Computed values

Mg2AuGa3 (P3m1)
functional: r²SCAN
shear modulus: 16 GPa
Young modulus: 45 GPa

YCu4In (F-43m)
functional: r²SCAN
shear modulus: 57 GPa
Young modulus: 147 GPa

ThPd (Cmcm)
functional: r²SCAN
shear modulus: 19 GPa
Young modulus: 55 GPa

Zr3GaO (Cmcm)
functional: r²SCAN
shear modulus: 78 GPa
Young modulus: 199 GPa

SrCaCu(PO4)2 (P-1)
functional: r²SCAN+U
shear modulus: 36 GPa
Young modulus: 94 GPa

Y2HgO4 (C2/m)
functional: r²SCAN
shear modulus: 53 GPa
Young modulus: 138 GPa

MgZr3C2 (P63/mmc)
functional: r²SCAN
shear modulus: 44 GPa
Young modulus: 117 GPa

MgCd2S3 (Cmc21)
functional: r²SCAN+rVV10
shear modulus: 17 GPa
Young modulus: 47 GPa

CaOsSi2 (P21/m)
functional: r²SCAN
shear modulus: 57 GPa
Young modulus: 149 GPa

Gd5Y3O12 (I212121)
functional: r²SCAN
shear modulus: 61 GPa
Young modulus: 161 GPa

ScGaO3 (R-3)
functional: r²SCAN
shear modulus: 87 GPa
Young modulus: 230 GPa

bcc elemental antimony
functional: r²SCAN+rVV10
shear modulus: 21 GPa
Young modulus: 57 GPa
lab value: Sb (R-3m): Young's modulus 77.9 GPa (as-cast); Sb (trigonal, R-3m): shear modulus 20 GPa

SrAl12O19 (strontium dodecaaluminate) (P63mc)
functional: r²SCAN
shear modulus: 126 GPa
Young modulus: 314 GPa

TaFeB3 (Cmcm)
functional: r²SCAN
shear modulus: 212 GPa
Young modulus: 504 GPa

Sc5SbS4 (Immm)
functional: r²SCAN
shear modulus: 54 GPa
Young modulus: 136 GPa

Ca3ErPd4 (Im-3m)
functional: r²SCAN
shear modulus: 30 GPa
Young modulus: 79 GPa

BaAgTeF (P4/nmm)
functional: r²SCAN+rVV10
shear modulus: 18 GPa
Young modulus: 49 GPa

W3CoB3 (Cmcm)
functional: r²SCAN
shear modulus: 223 GPa
Young modulus: 554 GPa

Hf2PbC (hafnium lead carbide) (P63/mmc)
functional: r²SCAN
shear modulus: 82.2 GPa
Young modulus: 205 GPa

V12O29 (Pm)
functional: r²SCAN+U
shear modulus: 37 GPa
Young modulus: 94 GPa

Sc5Pd4Si6 (Immm)
functional: r²SCAN+rVV10
shear modulus: 77 GPa
Young modulus: 193 GPa

CdGa4Sb4Se (Imm2)
functional: r²SCAN+rVV10
shear modulus: 30 GPa
Young modulus: 75 GPa

Mg2ZrIn4 (I4/mmm)
functional: r²SCAN
shear modulus: 38 GPa
Young modulus: 95 GPa

Y4ZnTe3 (Cmcm)
functional: r²SCAN+rVV10
shear modulus: 34 GPa
Young modulus: 87 GPa

double perovskite yttrium nickel manganite
functional: r²SCAN+U
shear modulus: 93 GPa
Young modulus: 240 GPa

Ti2NbHg (P4/mmm)
functional: r²SCAN
shear modulus: 39 GPa
Young modulus: 105 GPa

ScNi4Sn (F-43m)
functional: r²SCAN
shear modulus: 66 GPa
Young modulus: 174 GPa

HgThV2O8 (I-4m2)
functional: r²SCAN
shear modulus: 30 GPa
Young modulus: 85 GPa

HgCdSeS (R3m)
functional: r²SCAN+rVV10
shear modulus: 14 GPa
Young modulus: 39 GPa

W3TeO12 (P1)
functional: r²SCAN
shear modulus: 77 GPa
Young modulus: 165 GPa

Mg2Pt (I4/mcm)
functional: r²SCAN
shear modulus: 39 GPa
Young modulus: 100 GPa

Zn2SnGeP4 (I-4)
functional: r²SCAN+rVV10
shear modulus: 49 GPa
Young modulus: 121 GPa